crystal  space group  theory  lowest optical phonon at the zone centre (negative if imaginary) [cm⁻¹]
VWGe4  C2/m  GGA-PBEsol  141.2